Simulation summary

| crystal | functional | remark | result |
|---|---|---|---|
| largely disordered Pb in contact with Al2O3, with 7 O/nm² at the interface | r²SCAN | a learned potential made the glass | Φ_m,vac (separated metal slab) 4.431 eV |
| Nb (110) on ZrO2 (001) (baddeleyite structure) | r²SCAN+rVV10 with HSE06 band edges | - | barrier height Φ_Bn 1.03 eV |